DFT results

## copper gallium chloride (CuGaCl4) (I-4), (001) biaxial strain, ε∥ = +2%, ε⊥ = 0
r2SCAN results
average nearest-neighbor distance ⟨dNN⟩: 2.219 angstrom
smallest first-neighbour distance of gallium: 2.199 angstrom
largest Ga–ligand distance in the first coordination shell: 2.199 angstrom

## VRh (Pm-3m), on the lattice of VCo
PBEsol results
average nearest-neighbor distance ⟨dNN⟩: 2.474 angstrom
⟨d⟩ from the Rh site to its 8 NNs: 2.474 angstrom

## intermetallic Mg2Y3Al (P-3m1), in the unit cell of Mg2Y3In
r2SCAN results
average nearest-neighbor distance ⟨dNN⟩: 3.249 angstrom
⟨d⟩ from the Al site to its 8 NNs: 3.259 angstrom

## strontium lead copper phosphide (SrPbCu2P2) (P-3m1), in the unit cell of SrPbCu2As2
r2SCAN results
average nearest-neighbor distance ⟨dNN⟩: 2.681 angstrom
⟨d⟩ from the P site to its 3 NNs: 2.426 angstrom

## B5N4Sb (Imm2), in the unit cell of B5N4As
r2SCAN results
average nearest-neighbor distance ⟨dNN⟩: 1.598 angstrom
⟨d⟩ from the Sb site to its 4 NNs: 2.095 angstrom

## intermetallic MoRuHg (I4mm), in the unit cell of MoRuAu
r2SCAN results
average nearest-neighbor distance ⟨dNN⟩: 2.666 angstrom
⟨d⟩ from the Hg site to its 10 NNs: 2.807 angstrom

## MgCuTe2 (Amm2), on the lattice of MgAgTe2
PBEsol results
average nearest-neighbor distance ⟨dNN⟩: 2.742 angstrom
⟨d⟩ from the Cu site to its 7 NNs: 2.915 angstrom

## magnesium copper gallium selenide (Mg2CuGaSe4) (I-42m), in the unit cell of Mg2CuGaS4
r2SCAN results
average nearest-neighbor distance ⟨dNN⟩: 2.347 angstrom
⟨d⟩ from the Se site to its 4 NNs: 2.373 angstrom

## Cs2Ag2SeTe (P4mm), in the unit cell of Cs2Na2SeTe
r2SCAN results
average nearest-neighbor distance ⟨dNN⟩: 3.192 angstrom
⟨d⟩ from the Ag site to its 4 NNs: 2.940 angstrom

## NaAgAl2S4 (I-4), +2% biaxial strain in the (001) plane, other dimensions held
HSE06 results
average nearest-neighbor distance ⟨dNN⟩: 2.386 angstrom
smallest first-neighbour distance of sodium: 2.768 angstrom
largest Na–ligand distance in the first coordination shell: 2.768 angstrom

## Pb3S2Se (C2/c), -2.4% biaxial strain in the (001) plane, other dimensions held
r2SCAN results
average nearest-neighbor distance ⟨dNN⟩: 2.942 angstrom
smallest first-neighbour distance of sulfur: 2.915 angstrom
largest S–ligand distance in the first coordination shell: 2.987 angstrom

## Sc2Ag4Cu2B (I4/mmm), on the lattice of Sc2Rh4Cu2B
r2SCAN results
average nearest-neighbor distance ⟨dNN⟩: 2.206 angstrom
first-shell ⟨d⟩ at the Ag site: 2.121 angstrom

## BaLuO6Br (P312), in the unit cell of BaLuO6I
r2SCAN results
average nearest-neighbor distance ⟨dNN⟩: 1.966 angstrom
⟨d⟩ from the Br site to its 6 NNs: 1.814 angstrom

## intermetallic NiPt2Au9 (C2/m), (001) biaxial strain, ε∥ = +3%, ε⊥ = 0
r2SCAN results
average nearest-neighbor distance ⟨dNN⟩: 2.833 angstrom
smallest first-neighbour distance of nickel: 2.783 angstrom
largest Ni–ligand distance in the first coordination shell: 2.952 angstrom

## Na2YKI5Br (P1), in the unit cell of Na2YAgI5Br
HSE06 results
average nearest-neighbor distance ⟨dNN⟩: 3.005 angstrom
⟨d⟩ from the K site to its 3 NNs: 3.339 angstrom

## wurtzite ZnS, (10-10) biaxial strain, ε∥ = +2%, ε⊥ = 0
r2SCAN results
average nearest-neighbor distance ⟨dNN⟩: 2.356 angstrom
smallest first-neighbour distance of zinc: 2.356 angstrom
largest Zn–ligand distance in the first coordination shell: 2.377 angstrom

## InGa2As3 (C2/m), on the lattice of InGa2P3
r2SCAN results
average nearest-neighbor distance ⟨dNN⟩: 2.393 angstrom
⟨d⟩ from the As site to its 4 NNs: 2.420 angstrom

## sodium lanthanum bismuth sulfide (Na2LaBiS4) (P2/m), uniaxial strain ∥ [100]: +1.5%, transverse dimensions constant
r2SCAN results
average nearest-neighbor distance ⟨dNN⟩: 2.887 angstrom
smallest first-neighbour distance of lanthanum: 2.886 angstrom
largest La–ligand distance in the first coordination shell: 2.904 angstrom

## intermetallic Ni2Cu2Al (I4/mmm), (001) biaxial strain, ε∥ = +2%, ε⊥ = 0
r2SCAN results
average nearest-neighbor distance ⟨dNN⟩: 2.468 angstrom
smallest first-neighbour distance of aluminum: 2.466 angstrom
largest Al–ligand distance in the first coordination shell: 2.466 angstrom

## V2Ru3Zn (P4/mmm), -2.4% uniaxial strain along [001], other dimensions held
r2SCAN results
average nearest-neighbor distance ⟨dNN⟩: 2.528 angstrom
smallest first-neighbour distance of zinc: 2.611 angstrom
largest Zn–ligand distance in the first coordination shell: 2.991 angstrom

## intermetallic ScAuZn2 (I4/mmm), in the unit cell of ScIrZn2
r2SCAN results
average nearest-neighbor distance ⟨dNN⟩: 2.776 angstrom
⟨d⟩ from the Au site to its 12 NNs: 2.776 angstrom

## AgIn3Sb2Te2 (P-4m2), (001) biaxial strain, ε∥ = +3%, ε⊥ = 0
r2SCAN results
average nearest-neighbor distance ⟨dNN⟩: 2.871 angstrom
smallest first-neighbour distance of indium: 2.881 angstrom
largest In–ligand distance in the first coordination shell: 2.902 angstrom

## copper lutetium selenide (CuLuSe2) (P3m1), in the unit cell of CuGaSe2
r2SCAN results
average nearest-neighbor distance ⟨dNN⟩: 2.463 angstrom
⟨d⟩ from the Lu site to its 4 NNs: 2.599 angstrom

## In3Ga3SSe5 (Cm), (001) biaxial strain, ε∥ = +1.5%, ε⊥ = 0
r2SCAN+D3(BJ) results
average nearest-neighbor distance ⟨dNN⟩: 2.496 angstrom
smallest first-neighbour distance of sulfur: 2.361 angstrom
largest S–ligand distance in the first coordination shell: 2.404 angstrom